Within SCAN, ZrTiW intermetallic (Imma, No. 74) is found to have a computed band gap of 0.00 eV.
Mg6RhIn2 intermetallic (P-62m, No. 189) was studied in MS1, where its volume equals 20.7 Å³/atom.